Calculated properties

Q: What does DFT (r2SCAN) give for Ga3Ir2Ca (Cmcm)?
A: The Ir 5d PDOS per atom integrated over occupied states is 8.1, the mean energy of the filled iridium 5d states measured from the Fermi level is -2.94 eV, the Ga 4s PDOS per atom integrated over occupied states is 1.1, the mean energy of the filled gallium 4s states measured from the Fermi level is -7.25 eV, the Ga 4p PDOS per atom integrated over occupied states is 2.3 and the mean energy of the filled gallium 4p states measured from the Fermi level is -3.78 eV.